When the reaction O-InMe2* + H2O + H2O → O-InMe(OH)* + CH4 + H2O (co-reactant's ligand exchange; following O-H* + InMe3 → O-InMe2* + CH4; the grafted In is bonded to one O and one OH of the surface) on α-cristobalite SiO2(101) terminated by 4.9 non-geminal single silanol groups per nm² (A = 1.63 nm² per surface cell) is calculated with r²SCAN+rVV10, the lower bound on the transition state's imaginary frequency is 1046 cm-1. We ran r²SCAN+rVV10 on the etch step (*Ge)2(*GeH)SiF + HF(g) + H2O(g) → (*Ge)(*GeH)SiF2 + *GeH + H2O(g) (HF breaking the Si-Ge back bond, with H2O as the proton's relay; Ge in place of three of the site's Si neighbours) on (2×1)-reconstructed Si(100) carrying one H on every dimer atom (surface area of 1.18 nm² per cell) (remark: the saddle covers only a later part of the step) and found that its lower bound on the transition state's imaginary frequency is 190 cm-1. When the reaction Si2H6(g) + H* → SiH3* + SiH4(g) (exchange with a surface group; the molecule's Si atom gives one of its own H atoms to the leaving group, and takes the surface's) at a surface Ge atom on Ge(111) surface with H termination (A = 1.25 nm² per surface cell) is calculated with r²SCAN+rVV10, the lower bound on the transition state's imaginary frequency is 96 cm-1. We ran r²SCAN+rVV10 on the etch step (*Ge)Si(OH)3 + H2O(g) → *GeH + Si(OH)4(g) (H2O breaking the last Si-Ge back bond; once the site has reacted with 2 H2O) on H-covered Si0.5Ge0.5(100) surface (2×1, 1 H on each dimer atom) (reaction site: Si, initial bonds to O: 1.63, 1.64 and 1.64 Å, to Ge: 2.39 Å, bond broken: 2.39 Å, cell area: 1.22 nm²) (remark: one random arrangement of the alloy; so low a frequency is only rough) and found that its lower bound on the transition state's imaginary frequency is 49 cm-1.